Q: What does r2SCAN give for Na₂TeO₃ (sodium tellurate(IV)) (P321)?
A: The hole effective mass m_h* harmonically averaged over directions is 4.531 m_0.

Task: estimate the LDA result for BeMg₃S₂Se₂ (R3m).
Answer: effective mass of electrons 0.24 m_0

Task: estimate the RPA@r²SCAN result for RbAlC2O6 (R-3).
Answer: formation energy from the elements -2.10 eV/atom

Q: What does SCAN+rVV10 give for ordered HfSi₀.₅Ge₀.₅ (Pmn2₁)?
A: The average volume per atom is 17.1 A^3/atom.

Task: estimate the MACE-MPA-0 (machine-learned potential) result for Au2InAl3 (P-4m2).
Answer: softest optical mode frequency at q = 0 (negative if unstable) 63.66 cm-1

Q: What does optB88-vdW give for lanthanum zinc silicide (LaZnSi) (Imma) (remark: doubtful: it includes the strain energy of another functional's geometry)?
A: The formation energy from the elements is -0.55 eV/atom.

Task: estimate the r2SCAN result for ordered Sc₀.₅In₀.₅N (I4₁/amd) (external pressure of 10 GPa).
Answer: unit cell dimension a 4.532 Å, length of lattice vector c 9.008 Å, D_calc 6.742 g cm⁻³, mean nearest-neighbour distance 2.217 Å, shortest In nearest-neighbour distance 2.267 Å and longest In–neighbour distance in the first coordination sphere 2.304 Å

Task: estimate the r2SCAN result for ordered BeZn₂STe₀.₅Se₁.₅ (C2).
Answer: computed smallest valence-to-conduction band gap at the same k-point 2.264 eV